Simulation summary

amorphous HfO2 with 6.7×10¹⁴ OH/cm², reaction Hf(NMe2)4 → HfC8H24N4(H)* (in which the surface's O-H bond parts, with what it took from the surface in brackets; Hf(NMe2)4 = tetrakis(dimethylamido)hafnium) at a full inhibitor layer of phenylphosphonic acid (bound by PhPO3H2 + OH* → PC6H5O3* + H* + H2O; 3.3 per nm²), less one molecule per cell,, 1.19 nm² periodic slab model / rev-vdW-DF2//r2SCAN+rVV10 (remark: not checked against measurements; one patch of a glass that a learned potential made; the top may be a constrained point on the way into the layer) / saddle-point energy relative to the isolated reactants: -0.27 eV
amorphous SiO2 dried to 1.4 free OH per nm², with strained Si atoms exposed, reaction [C2H6N]* + Ru(tmm)(CO)3 → [C2H6N]Ru(tmm)(CO)2* + CO (Ru(tmm)(CO)3 = tricarbonyl(trimethylenemethane)ruthenium) at a full inhibitor layer of (dimethylamino)trimethylsilane (bound by SiMe3(NMe2) → SiC3H9* + C2H6N*; 0.7 per nm²), 1.45 nm² periodic slab model / optB88-vdW//r2SCAN+rVV10 (remark: not checked against measurements; an unconfirmed saddle; one patch of a glass that a learned potential made; the slab has a lower form) / saddle-point energy relative to the isolated reactants: 1.35 eV / activation barrier relative to the adsorbed state: 2.29 eV
clean TiN(100) surface, reaction Ru(tmm)(CO)3 → Ru(tmm)(CO)2* + CO* (Ru(tmm)(CO)3 = tricarbonyl(trimethylenemethane)ruthenium) at a full inhibitor layer of methanesulfonic acid (bound by MeSO3H → CH3SO3* + ½ H2; 5.6 per nm²), less one molecule per cell,, 1.78 nm² periodic slab model / optB88-vdW//r2SCAN+rVV10 (remark: not checked against measurements; its electronic state is in doubt) / saddle-point energy relative to the isolated reactants: 0.86 eV / activation barrier relative to the adsorbed state: 1.83 eV / increase in TS energy caused by the inhibitor, relative to the uninhibited surface, each at its best site: 1.43 eV / E(adsorbed products) − E(separated reactants): 0.01 eV
bare Ru(0001) surface, reaction HfCp2Me2 → Hf(C5H5)Me2* + C5H5* (HfCp2Me2 = bis(cyclopentadienyl)dimethylhafnium) at a full inhibitor layer of acetic acid (bound by AcOH → C2H3O2* + ½ H2; 7.6 per nm²), less one molecule per cell,, 1.57 nm² periodic slab model / r2SCAN+rVV10 (remark: not checked against measurements; a surface atom is drawn up, over an unknown barrier; from a constrained structure, not a true saddle) / saddle-point energy relative to the isolated reactants: 5.87 eV / activation barrier relative to the adsorbed state: 6.37 eV
W(110), with half a layer of O in threefold hollows (2×1), reaction HfCl4 → HfCl3* + Cl* at a full inhibitor layer of aniline (bound by aniline → C6H6N* + ½ H2; 3.5 per nm²), 1.70 nm² cell / rev-vdW-DF2//r2SCAN+rVV10 (remark: not checked against measurements; the top may be a constrained point on the way into the layer) / saddle-point energy relative to the isolated reactants: 1.24 eV / activation barrier relative to the adsorbed state: 1.57 eV
bare Cu(111) surface, reaction [C6H5N]H* + Cu(hfac)2 → [C6H5N]Cu(hfac)* + Hhfac (Cu(hfac)2 = bis(hexafluoroacetylacetonato)copper) at a full inhibitor layer of aniline (bound by aniline → C6H6N* + ½ H2; 5.4 per nm²), 1.48 nm² periodic slab model / r2SCAN+rVV10 (remark: not checked against measurements; a lower path may exist; from a constrained structure, not a true saddle) / saddle-point energy relative to the isolated reactants: 4.87 eV